Task: estimate the r²SCAN+rVV10 result for Nb3Co3Sb4 (I-43d).
Answer: magnetization M 0.00 Bohr magnetons per atom

Q: What does LDA give for C1 Lu1 N1 Ta1 (#129)?
A: The magnetization M is 0.00 Bohr magnetons per atom.

Task: estimate the r²SCAN+U result for Co1 Li1 O2 (#194).
Answer: magnetization M 0.00 Bohr magnetons per atom

Task: estimate the r2SCAN result for N4 Sr3 U1 (#42).
Answer: magnetization M 0.00 Bohr magnetons per atom

Task: estimate the r2SCAN result for Ru2Pd2Be3Al (P4/mmm) (remark: the magnetic order is undecided).
Answer: magnetization M 0.00 Bohr magnetons per atom

Task: estimate the r2SCAN result for B2 Hf1 Mo1 Ti1 (#38).
Answer: magnetization M 0.00 Bohr magnetons per atom

Q: What does r2SCAN give for AlB2-type CaSi$_2$?
A: The magnetization M is 0.00 Bohr magnetons per atom.

Task: estimate the r2SCAN result for Bi2 S6 Ta3 (#189).
Answer: magnetization M 0.00 Bohr magnetons per atom

Task: estimate the r²SCAN+rVV10 result for Cs1 F3 H2 Sn1 (#12).
Answer: magnetization M 0.00 Bohr magnetons per atom

Q: What does PBEsol give for Co2 H6 Y1 (#225)?
A: The magnetization M is 0.00 Bohr magnetons per atom.

Q: What does HSE06 give for Ca1 Lu1 N1 O1 (#123)?
A: The magnetization M is 0.00 Bohr magnetons per atom.

Q: What does r²SCAN+rVV10 give for Mg2 Sb2 Yb1 (#164)?
A: The magnetization M is 0.00 Bohr magnetons per atom.

Task: estimate the HSE06 result for CdSnO3 (Pnma).
Answer: magnetization M 0.00 Bohr magnetons per atom

Task: estimate the r2SCAN result for Hf4 N1 Zr4 (#164).
Answer: magnetization M 0.00 Bohr magnetons per atom

Task: estimate the r2SCAN result for Fe2IrZn (P4/mmm).
Answer: magnetization M 0.00 Bohr magnetons per atom

Task: estimate the r2SCAN result for MgRu2Si (Fm-3m).
Answer: magnetization M 0.00 Bohr magnetons per atom